1. Al6PN5 (space group P31m): DFT (PBEsol) bulk modulus 172 GPa
2. zinc-blende ZnS (space group F-43m), at 10 GPa: DFT (PBEsol) calculated band gap Eg 2.54 eV; vs experimental value: ZnS (β, zincblende, F-43m) at ambient pressure: band gap 3.84 eV